{"formula": "Rb2Na4Be2O5", "sg": "P42/mnm", "xc": "DFT-r2SCAN", "mean electron mass [electron masses]": 0.43}
{"formula": "Ni6GeSe2", "sg": "I4mm", "xc": "DFT-HSE06", "sizes of the largest moments within atomic spheres (Ni) [μB]": 0.94, "sizes of the largest moments within atomic spheres (Se) [μB]": 0.11}
{"formula": "monoclinic Zr3InN", "sg": "No. 12", "xc": "DFT-r2SCAN", "field gradient Vzz (In) [×10²¹ V/m²]": -21.3, "field gradient's asymmetry (In)": 0.29, "quadrupole coupling size (In) [MHz]": 398, "highest NQR line (In) [MHz]": 65.9, "field gradient Vzz (N) [×10²¹ V/m²]": 0.39, "field gradient's asymmetry (N)": 0.08}
{"formula": "trigonal RbLiOsCl6", "sg": "No. 149", "xc": "r2SCAN+rVV10", "volume [Å³ per atom]": 27.7}